crystal & symmetry & case & method & remark & principal ⁴³Ca hyperfine coupling smallest in magnitude [MHz] & principal ⁴³Ca hyperfine coupling of middle magnitude [MHz] & Ca-43 hyperfine principal value with the largest modulus [MHz] \\
\hline
alpha-aluminium oxide & #167 & (Ca$_{\mathrm{Al}}$ + H$_{\mathrm{i}}$) complex, charge +1, spin 1/2, about C1 symmetry, nucleus: Ca with 7 O at 2.08 to 2.89 Å and 1 H at 2.15 Å, part of the defect, 3.99 Å from the atom with the most spin & HSE06 hybrid DFT & the isotropic part lacks core polarization & -10.3 & -10.3 & -20.3 \\